Calculations on (110) cleavage of orthorhombic hafnium disilicide (space group Cmcm) (C49 structure, axes c < a < b, cut between atomic planes 0.70 Å apart, with Si outermost on both sides) with r2SCAN+rVV10 on r2SCAN geometries (remark: not checked against measurements; r2SCAN probably overstates the clean faces' magnetism) yield a rigid W_sep (both faces together, unrelaxed) of 4.64 J/m² and a peak cohesive stress in unrelaxed cleavage, approximated by the stress at r2SCAN's peak-stress opening of 27.2 GPa.